| crystal | system | functional | remark | work function [eV] |
|---|---|---|---|---|
| TaSe2 (tantalum diselenide) | 2D sheet, two layers, turned 180°, Se over Ta | GGA-PBE | - | 5.38 |
| C | sheet, two layers, parallel, C over C | SCAN | doubtful | 4.31 |
| VS2 (vanadium disulfide) | 2D sheet, two layers, turned 180°, S over V | LDA | doubtful | 6.28 |
| NbS2 (niobium disulfide) | 2D sheet, two layers, turned 180°, S over a hollow | PBE+D3(BJ) | - | 6.11 |
| B2CTe | 2D sheet, two layers, parallel, B over Te | GGA-PBEsol | doubtful | 2.88 |
| NbSSe | 2D sheet, two layers, parallel, Se over a hollow | LDA | doubtful | 6.08 |
| SnSeTe | 2D sheet | PBE+D3(BJ) | doubtful | 5.27 |
| TlGaSeTe | sheet, two layers, turned 180°, Te over Ga | PBE+D3(BJ) | doubtful | 4.52 |
| CoTe2 (cobalt ditelluride) | 2D sheet, two layers, parallel, Te over Te | LDA | - | 5.02 |
| GaCBr | sheet, two layers, parallel, Br over C | r²SCAN+D3(BJ) | - | 5.67 |
| TaS2 (tantalum disulfide) | 2D sheet, two layers, parallel, S over S | LDA | - | 6.19 |
| GeSb2STe3 | 2D sheet, two layers, turned 180°, Te over Te | rev-vdW-DF2 | doubtful: the k-mesh, or the interpolation on it, may be too coarse | 4.43 |
| GeSc2Se2Te2 | 2D sheet, two layers, parallel, Se over Ge | LDA | doubtful | 5.25 |
| FeBr2 (iron(II) bromide) | 2D sheet, two layers, turned 180°, Br over Br | LDA | - | 5.26 |
| GeGaSbTe4 | 2D sheet | LDA | doubtful | 4.95 |
| IrO2 (iridium oxide) | 2D sheet, two layers, turned 180°, O over a deeper O | r²SCAN+rVV10 | - | 6.67 |